Calculated properties

Compound  Space group  System  Method  Remark  Result
Ti3Cu (110) surface  #123  slab thickness = 4.0 Å  r²SCAN+rVV10  -  surface energy 2.05 J/m²
ScGa2Al3N6  #156  oxygen-for-nitrogen substitution (O_N) (site 4 of 6), on 1 of 18 sublattice sites  B3LYP  -  computed widest gap near the Fermi level 3.321 eV; computed gap between filled and empty levels 0.000 eV
Cs2LiSb  Cmcm  (010) surface, 13.1 Å film  HISS  -  computed smallest direct gap 0.496 eV
2H-MoSSe  #186  -  r²SCAN+D3(BJ)  -  volume 19.1 Å³ per atom
BaIrGa2  R-3m  (11-20) surface, 4.3 Å film  r2SCAN  -  work function 2.63 eV
Hf4GaSnN2 (11-20) surface  #187  slab thickness = 6.4 Å  r2SCAN  -  density of states within about 0.2 eV of the Fermi level 0.492 states/eV per atom
Sn2WMo2S10  #8  -  rVV10  -  formation energy -0.54 eV per atom
KAlS2  #5  lead-for-aluminum substitution (Pb_Al) (site 2 of 2), on 1 of 8 sublattice sites  HLE16  -  net spin moment of the cell 1.008 μB; largest spin moment on one atom 0.247 μB
Hf5NbB4  #83  -  mBEEF  -  formation energy -0.48 eV per atom
InAl3As3Sb (11-20) surface  #156  slab thickness = 8.3 Å  r2SCAN  -  surface energy 0.58 J/m²
AuCuSn2 (10-10) surface  #164  slab thickness = 11.0 Å  LDA  -  computed band gap 0.00 eV
V6Mo  #148  -  MACE-MPA-0 (machine-learned potential)  -  elastic constant C44 61.17 GPa; Poisson's ratio (Hill average) 0.409; longitudinal speed of sound in a polycrystal 5.912 km/s; transverse speed of sound in a polycrystal 2.325 km/s; elastic Debye temperature 327.8 K
MgCuP (10-10) surface  #189  slab thickness = 16.3 Å  HSE06  doubtful  electron affinity 2.73 eV
IrRhNi2Al4  P4/mmm  -  PBEsol  -  density of states within about 0.4 eV of the Fermi level 0.403 states/eV per atom
delta-Al3Ni2  -  ruthenium-for-nickel substitution (Ru_Ni), on 1 of 12 sublattice sites  r2SCAN  -  density of states within about 0.4 eV of the Fermi level 0.310 states/eV per atom
NiAu3As8  #148  neutral missing gold atom (v_Au), 24 atoms per supercell  PBEsol+DMFT  -  largest lasting moment of a d shell in the paramagnet 0.092 μB; largest instantaneous moment of a d shell 1.034 μB
Cr12Fe2Ru  #87  -  r2SCAN  -  formation energy 0.32 eV per atom
ZrTi2TaN4  P2/m  F substituting for N (next to 2 Ta, 3 Ti and 1 Zr), 1 in 16  r2SCAN  -  lattice constant a 5.371 Å; lattice constant b 3.108 Å; lattice constant c 5.375 Å; mean distance from the doped site to its 6 nearest neighbours 2.429 Å; change in volume per atom 1.685 %
IrRh2Co4Ni  I4/mmm  -  BEEF-vdW  -  magnetic moment 1.12 μB per atom
CoAlGe  #129  lead-for-germanium substitution (Pb_Ge), on 1 of 8 sublattice sites  r2SCAN  -  density of states within about 0.4 eV of the Fermi level 0.362 states/eV per atom; spin polarisation near the Fermi level 13.82 %; net spin moment of the cell 4.761 μB; largest spin moment on one atom 0.717 μB
BeCd4SeS4  #1  -  PET-OMAD-S+D3(BJ) (machine-learned potential)  -  shear modulus (Hill average) 21.60 GPa; Young's modulus (Hill average) 58.61 GPa; highest zone-centre vibration of the computed cell 535.0 cm⁻¹; energy of mixing from BeCd4Se5 and BeCd4S5 in the I-4 structure 2.022 meV/atom; Poisson's ratio (Hill average) 0.356; longitudinal speed of sound in a polycrystal 4.393 km/s
KAu2AsO4  #121  -  r2SCAN  -  density 7.712 g/cm³; mean distance to the nearest neighbour 2.011 Å; lattice constant a 6.050 Å; lattice constant c 6.728 Å; mean distance from Au to its 4 nearest neighbours 2.364 Å
CsRbTe  #129  neutral rubidium on the cesium site (Rb_Cs), 24 atoms per supercell  HSE06  -  computed widest gap near the Fermi level 2.587 eV; computed gap between filled and empty levels 2.587 eV
GaAl4P4As  #44  -  TPSS  doubtful: it includes the strain energy of another functional's geometry  formation energy -0.58 eV per atom
Cu2ZrF8 (101) surface  #97  slab thickness = 4.7 Å  HISS  -  ionization energy 10.14 eV
SrB2C2  I4/mcm  -  GAM  without LO-TO splitting  highest zone-center phonon 1260 cm⁻¹
BaPtGa2  #166  -  r²SCAN+SOC  -  density of states within about 0.4 eV of the Fermi level 0.652 states/eV per atom
BaSrS2O8  #164  chlorine-for-oxygen substitution (Cl_O) (1-fold site), on 1 of 24 sublattice sites  DD-r²SCANH  doubtful  computed widest gap near the Fermi level 5.126 eV
SrTeO3  #14  sulfur-for-oxygen substitution (S_O) (site 3 of 3), on 1 of 24 sublattice sites  r²SCAN+rVV10  -  substitution energy 2.43 eV
Hf4InC2Sb  #187  -  r2SCAN  -  formation energy -0.84 eV per atom
CaTlI3  #11  two-dimensional crystal, 4-layer-thick film  r²SCAN+rVV10  -  electron affinity 2.62 eV
KMnCl3  P21/m  (010) surface, 7.8 Å film  PBEsol  not the ground state  largest spin moment on one atom 4.311 μB